formula, symmetry, system, method, remark, result
Hf3GaN2, "Immm, No. 71", -, revTPSS, doubtful: it includes the strain energy of another functional's geometry, formation energy -1.09 eV per atom
CsY2F7, "Cmmm, No. 65", -, SevenNet-l3i5 (machine-learned potential), -, bulk modulus 59 GPa
MgWMn2B4, Pmmm, -, SevenNet-l3i5 (machine-learned potential), without LO-TO splitting, highest zone-center phonon 787 cm⁻¹
CdPb3SSe3, "Amm2, No. 38", Pm order, M06, -, median energy of the optical transitions 4.017 eV